Calculated properties

formula  system  theory  remark  result
6-layer WSe<sub>2</sub> stacked AbA BcB AbA BcB CaC AbA from bottom to top  sites lettered from the bottom, anions in capitals  r2SCAN+rVV10  -  separation of the closest atomic planes of layers 1 and 2 (numbered bottom to top) 3.275 Å; separation of the closest atomic planes of layers 2 and 3 (numbered bottom to top) 3.267 Å; separation of the closest atomic planes of layers 3 and 4 (numbered bottom to top) 3.267 Å; separation of the closest atomic planes of layers 4 and 5 (numbered bottom to top) 3.267 Å; separation of the closest atomic planes of layers 5 and 6 (numbered bottom to top) 3.276 Å
6-layer stack of BN in Ab Bc Ca Bc Ca Bc stacking  sites lettered from the bottom, anions in capitals  r2SCAN+rVV10  -  separation of the closest atomic planes of layers 1 and 2 (numbered bottom to top) 3.277 Å; separation of the closest atomic planes of layers 2 and 3 (numbered bottom to top) 3.263 Å; separation of the closest atomic planes of layers 3 and 4 (numbered bottom to top) 3.258 Å; separation of the closest atomic planes of layers 4 and 5 (numbered bottom to top) 3.260 Å; separation of the closest atomic planes of layers 5 and 6 (numbered bottom to top) 3.276 Å
6-layer stack of MoS<sub>2</sub> in AbA CaC AbA CaC AbA BcB stacking  sites lettered from the bottom, anions in capitals  r2SCAN+rVV10  -  separation of the closest atomic planes of layers 1 and 2 (numbered bottom to top) 3.104 Å; separation of the closest atomic planes of layers 2 and 3 (numbered bottom to top) 3.094 Å; separation of the closest atomic planes of layers 3 and 4 (numbered bottom to top) 3.093 Å; separation of the closest atomic planes of layers 4 and 5 (numbered bottom to top) 3.095 Å; separation of the closest atomic planes of layers 5 and 6 (numbered bottom to top) 3.104 Å
a stack of α-In2Se3 (fourfold side up), α-In2Se3 (fourfold side down) and α-In2Se3 (fourfold side down) (bottom to top) in AcBbA CaAbC BcCaB stacking  sites lettered from the bottom, anions in capitals  LDA  not checked against measurements; rough, as the gap is nearly or fully closed  separation of the closest atomic planes of layers 1 and 2 (numbered bottom to top) 2.892 Å; separation of the closest atomic planes of layers 2 and 3 (numbered bottom to top) 2.919 Å